Simulation summary

Ni₂RuRh₅ in No. 139 was studied in DFT-r2SCAN, where its states at the Fermi level per eV per atom of its element (Ni 3d) equals 0.63, its states at the Fermi level per eV per atom of its element (Ru 4d) equals 1.07 and its states at the Fermi level per eV per atom of its element (Rh 4d) equals 0.80.
ZrTa4Nb5 in P4/mmm was studied in DFT-r2SCAN, where its states at the Fermi level per eV per atom of its element (Zr 4d) equals 1.33, its states at the Fermi level per eV per atom of its element (Ta 5d) equals 1.07 and its states at the Fermi level per eV per atom of its element (Nb 4d) equals 1.25.
Within DFT-r2SCAN, Nb₆PdPt in No. 139 is found to have a states at the Fermi level per eV per atom of its element (Nb 4d) of 1.04, a states at the Fermi level per eV per atom of its element (Pd 4d) of 0.53 and a states at the Fermi level per eV per atom of its element (Pt 5d) of 0.41.
Within DFT-r2SCAN, BaRh₄Sn₆ in No. 121 is found to have a states at the Fermi level per eV per atom of its element (Ba 5d) of 0.19, a states at the Fermi level per eV per atom of its element (Rh 4d) of 0.37, a states at the Fermi level per eV per atom of its element (Sn 5s) of 0.022 and a states at the Fermi level per eV per atom of its element (Sn 5p) of 0.22.
Mg4Rh2CuAu in R-3m was studied in DFT-r2SCAN, where its states at the Fermi level per eV per atom of its element (Rh 4d) equals 0.62, its states at the Fermi level per eV per atom of its element (Cu 3d) equals 0.14 and its states at the Fermi level per eV per atom of its element (Au 5d) equals 0.096.
Ni₄Cu₂Zn in No. 12 was studied in DFT-r2SCAN, where its states at the Fermi level per eV per atom of its element (Ni 3d) equals 1.00, its states at the Fermi level per eV per atom of its element (Cu 3d) equals 0.15 and its states at the Fermi level per eV per atom of its element (Zn 3d) equals 0.012.
Within DFT-r2SCAN, Ca₂Ni₇InP₃ in No. 119 is found to have a states at the Fermi level per eV per atom of its element (Ca 3d) of 0.18, a states at the Fermi level per eV per atom of its element (Ni 3d) of 0.66, a states at the Fermi level per eV per atom of its element (In 5s) of 0.030, a states at the Fermi level per eV per atom of its element (In 5p) of 0.25 and a states at the Fermi level per eV per atom of its element (P 3p) of 0.37.
Within DFT-r2SCAN, MgCu₁₄Si in No. 38 is found to have a states at the Fermi level per eV per atom of its element (Cu 3d) of 0.10 and a states at the Fermi level per eV per atom of its element (Si 3p) of 0.47.
Within DFT-r2SCAN, Ca8Pd2Ag in Cm is found to have a states at the Fermi level per eV per atom of its element (Ca 3d) of 0.54, a states at the Fermi level per eV per atom of its element (Pd 4d) of 0.077 and a states at the Fermi level per eV per atom of its element (Ag 4d) of 0.025.
Within DFT-r2SCAN, MnFe in No. 12 is found to have a states at the Fermi level per eV per atom of its element (Mn 3d) of 0.46 and a states at the Fermi level per eV per atom of its element (Fe 3d) of 0.62.
La8As3NTe4 in R-3m was studied in r2SCAN+rVV10, where its states at the Fermi level per eV per atom of its element (Te 5p) equals 0.068.
Rb₂TlPa₃Se₈ in No. 8 was studied in r2SCAN+rVV10, where its states at the Fermi level per eV per atom of its element (Tl 6s) equals 0.001, its states at the Fermi level per eV per atom of its element (Tl 6p) equals 0.012, its states at the Fermi level per eV per atom of its element (Pa 6d) equals 0.062, its states at the Fermi level per eV per atom of its element (Pa 5f) equals 1.47 and its states at the Fermi level per eV per atom of its element (Se 4p) equals 0.012.
Within DFT-r2SCAN, Rh2In2Sn in P4/mbm is found to have a states at the Fermi level per eV per atom of its element (Rh 4d) of 0.50, a states at the Fermi level per eV per atom of its element (In 5s) of 0.036, a states at the Fermi level per eV per atom of its element (In 5p) of 0.23, a states at the Fermi level per eV per atom of its element (Sn 5s) of 0.049 and a states at the Fermi level per eV per atom of its element (Sn 5p) of 0.38.
YAu₂GaAl in No. 129 was studied in DFT-r2SCAN, where its states at the Fermi level per eV per atom of its element (Y 4d) equals 0.80, its states at the Fermi level per eV per atom of its element (Au 5d) equals 0.092, its states at the Fermi level per eV per atom of its element (Ga 4s) equals 0.028, its states at the Fermi level per eV per atom of its element (Ga 4p) equals 0.27 and its states at the Fermi level per eV per atom of its element (Al 3p) equals 0.43.
Within r2SCAN+rVV10, LaPTe in P21/m is found to have a states at the Fermi level per eV per atom of its element (La 5d) of 0.10, a states at the Fermi level per eV per atom of its element (La 4f) of 0.054, a states at the Fermi level per eV per atom of its element (P 3p) of 0.24, a states at the Fermi level per eV per atom of its element (Te 5s) of 0.004 and a states at the Fermi level per eV per atom of its element (Te 5p) of 0.34.
Within DFT-r2SCAN, HfTaN in No. 129 is found to have a states at the Fermi level per eV per atom of its element (Hf 5d) of 0.44, a states at the Fermi level per eV per atom of its element (Ta 5d) of 0.68 and a states at the Fermi level per eV per atom of its element (N 2p) of 0.14.
Within DFT-r2SCAN, Ce₂Fe₁₇N₃ in No. 166 is found to have a states at the Fermi level per eV per atom of its element (Ce 5d) of 0.18, a states at the Fermi level per eV per atom of its element (Ce 4f) of 1.42, a states at the Fermi level per eV per atom of its element (Fe 3d) of 0.30 and a states at the Fermi level per eV per atom of its element (N 2p) of 0.21.
Within DFT-r2SCAN, LaMg5Zn2 in Immm is found to have a states at the Fermi level per eV per atom of its element (La 5d) of 1.15, a states at the Fermi level per eV per atom of its element (La 4f) of 0.098 and a states at the Fermi level per eV per atom of its element (Zn 3d) of 0.005.
ErNiGa₄ in No. 63 was studied in DFT-r2SCAN, where its states at the Fermi level per eV per atom of its element (Er 5d) equals 0.41, its states at the Fermi level per eV per atom of its element (Ni 3d) equals 0.29, its states at the Fermi level per eV per atom of its element (Ga 4s) equals 0.047 and its states at the Fermi level per eV per atom of its element (Ga 4p) equals 0.19.
Ca₂MgIn₆ in No. 191 was studied in DFT-r2SCAN, where its states at the Fermi level per eV per atom of its element (Ca 3d) equals 0.37, its states at the Fermi level per eV per atom of its element (In 5s) equals 0.080 and its states at the Fermi level per eV per atom of its element (In 5p) equals 0.34.
Ti₅TaIn₂ in No. 139 was studied in DFT-r2SCAN, where its states at the Fermi level per eV per atom of its element (Ti 3d) equals 0.86, its states at the Fermi level per eV per atom of its element (Ta 5d) equals 0.55, its states at the Fermi level per eV per atom of its element (In 5s) equals 0.011 and its states at the Fermi level per eV per atom of its element (In 5p) equals 0.23.
Within DFT-r2SCAN, Ti₅AgAl₄ in No. 123 is found to have a states at the Fermi level per eV per atom of its element (Ti 3d) of 0.99, a states at the Fermi level per eV per atom of its element (Ag 4d) of 0.072 and a states at the Fermi level per eV per atom of its element (Al 3p) of 0.13.
Within DFT-r2SCAN, La2RhSn6 in Amm2 is found to have a states at the Fermi level per eV per atom of its element (La 5d) of 0.63, a states at the Fermi level per eV per atom of its element (La 4f) of 0.068, a states at the Fermi level per eV per atom of its element (Rh 4d) of 0.48, a states at the Fermi level per eV per atom of its element (Sn 5s) of 0.021 and a states at the Fermi level per eV per atom of its element (Sn 5p) of 0.31.
Within DFT-r2SCAN, Fe₂NiIr₅ in No. 139 is found to have a states at the Fermi level per eV per atom of its element (Fe 3d) of 0.37, a states at the Fermi level per eV per atom of its element (Ni 3d) of 0.68 and a states at the Fermi level per eV per atom of its element (Ir 5d) of 0.88.